Task: estimate the PET-OMAD-S (machine-learned potential) result for V₃Al [P4/mmm].
Answer: E − E(P63/mmc) -37.04 meV/atom

Task: estimate the HSE06 result for Mo₂GaC [P6̄m2] (remark: doubtful: it includes the strain energy of another functional's geometry).
Answer: E − E(P63/mmc) 71.48 meV/atom

Q: What does HSE12s give for BaSn [R3̄m] (remark: doubtful: it includes the strain energy of another functional's geometry)?
A: The E − E(P63/mmc) is 186.9 meV/atom.

Q: What does OFR2 give for Cr₂GaN [R3m] (remark: doubtful: it includes the strain energy of another functional's geometry)?
A: The E − E(P63/mmc) is 31.49 meV/atom.

Task: estimate the SCAN result for Zr₂N₂Te [P3̄m1] (remark: doubtful: it includes the strain energy of another functional's geometry).
Answer: E − E(P63/mmc) 6.01 meV/atom

Q: What does LDA give for CaCuAs [P6̄2m] (remark: doubtful: it includes the strain energy of another functional's geometry)?
A: The E − E(P63/mmc) is 72.43 meV/atom.

Task: estimate the r²SCAN result for TiO2 [P6222] (started as P6222).
Answer: E − E(P63/mmc) 3.34 meV/atom

Task: estimate the SCAN result for CaHgGe [P4/nmm] (remark: doubtful: it includes the strain energy of another functional's geometry).
Answer: E − E(P63/mmc) 131.6 meV/atom